At the PBE level, monoclinic zirconium titanium nitride ZrTi5N6 (C2/m, monoclinic) shows a formation enthalpy of -1.7 eV/atom.

At the SevenNet-l3i5+D3(BJ) (machine-learned potential) level, monoclinic ordered Sc0.5In0.5N (C2/m, monoclinic) shows a formation enthalpy of -1.0 eV/atom.

At the LDA level, K2TaNbO6 (Amm2) (remark: doubtful: it includes the strain energy of another functional's geometry) shows a formation enthalpy of -3.1 eV/atom.

According to PET-MAD-S 1.6 (machine-learned potential), tetragonal ordered BeS0.8Te0.2 (I-4m2, tetragonal) has a formation enthalpy of -1.0 eV/atom.

At the PBE+D3(BJ) level, trigonal MoSeTe (P3m1, trigonal) shows a formation enthalpy of -0.4 eV/atom.

According to SevenNet-0 (machine-learned potential), rhombohedral lead zirconium niobium oxide Pb2ZrNbO6 (R3m, rhombohedral) has a formation enthalpy of -2.2 eV/atom.

According to PBE+SOC, hexagonal Ca3Hg3As2P (P-6, hexagonal) (remark: doubtful: it includes the strain energy of another functional's geometry) has a formation enthalpy of -0.7 eV/atom.

At the revPBE level, hexagonal tantalum vanadium carbide TaVC2 (P-6, hexagonal) shows a formation enthalpy of -0.1 eV/atom.